Simulation summary

When B4 Cr4 Fe1 Mn1 (P4/m) (uniaxial strain ε = +1.5% along [001]) is calculated with DFT-PBEsol, the net magnetic moment is 0.33 μB per atom.
We ran DFT-PBEsol on Al3 Pt5 (Pbam) and found that its longest distance from Pt to its first shell of neighbours is 3.241 Å.
When Pt3Cd3Ge2 (Pmm2) (on the lattice of Pt3Cd3In2) is calculated with DFT-PBEsol (remark: doubtful), the density of states within about 0.2 eV of the Fermi level is 0.480 states/eV per atom.
When HAlO2 (Pmn21) (at 2.5 GPa) is calculated with HSE06@PBE, the calculated band gap is 7.71 eV.
We ran rigid-ion Morse (force field) on cubic perovskite calcium titanium trioxide ((001) plane strained biaxially by +1%) and found that its energy relative to the unstrained cell is 2.132 meV/atom and its mean in-plane stress, positive in tension is 2.943 GPa.
We ran DFT-PBE on anatase HfO2 (I41/amd) (remark: doubtful: it includes the strain energy of another functional's geometry) and found that its formation energy is -3.53 eV per atom. In the lab, HfO2 (phase not stated) shows a formation enthalpy of -1140 kJ/mol (293 K).
When C3 Ge1 Ta4 (P-43m) is calculated with DFT-r2SCAN, the volume is 16.1 Å³ per atom.
When Mg1 Pb2 Se2 Te1 (Imm2) ((010) plane strained biaxially by +0.75%) is calculated with DFT-PBEsol, the longest distance from Pb to its first shell of neighbours is 3.271 Å and the strain normal to the (010) plane is -0.168 %.
We ran GW (G₀W₀@PBEsol) on BeSO4 (I-4) (-3% uniaxial strain along [110]) and found that its calculated band gap is 10.35 eV.
We ran SevenNet-l3i5 (machine-learned potential) on InBSb2 (R3m) and found that its formation energy is 0.42 eV per atom.
We ran RPBE on WMoSi4 (C2/m) (+2% uniaxial strain along [100], other dimensions held) (remark: doubtful: the average over energy may be far from the value at the Fermi level itself, and can even change the other way) and found that its density of states within about 0.2 eV of the Fermi level is 0.099 states/eV per atom.
We ran PET-OMAD-S (machine-learned potential) on alpha-tungsten monocarbide (same cell size and shape as WN) and found that its lowest optical phonon at the zone centre (negative if imaginary) is 635.7 cm⁻¹.
We ran EAM (force field) on Al5 Ti3 (Pmmm) ((001) plane strained biaxially by +1.5%) and found that its volume is 16.9 Å³ per atom.
When ordered Mg0.125Hg0.25Zn0.625Te (P3m1) is calculated with DFT-PBEsol (remark: doubtful: the gap is so narrow that the bands may be inverted), the hole mass (harmonic mean over directions) is 0.146 m_e.
When Ca1 Fe4 Ti1 (F-43m) is calculated with DFT-PBEsol (remark: doubtful), the calculated band gap is 0.00 eV.
We ran DFT-PBE on tetragonal monostrontium ruthenate (I4/mcm) (under biaxial strain of -2.4% in the (001) plane, other dimensions fixed) and found that its density of states within about 0.2 eV of the Fermi level is 0.460 states/eV per atom, its spin polarisation near the Fermi level is -22.45 %, its largest spin moment on one atom is 1.216 μB, its energy relative to the unstrained cell is 19.05 meV/atom and its mean in-plane stress, positive in tension is -10.21 GPa. As measured, unstrained SrRuO3 (perovskite, Pnma) has an ordered moment of 1.4 μB (for Ru, neutron diffraction).